First-principles data

Task: estimate the r2SCAN result for LaMg4Ni (Pmma, orthorhombic).
Answer: shear modulus 18 GPa and elastic modulus 48 GPa